Computed values

Crystal	Space group	Theory	Mean bond length between the Ge site and its 7 nearest neighbours [angstrom]
Hf₂GeTiO₈	Pm, no. 6	DFT (PBEsol)	2.121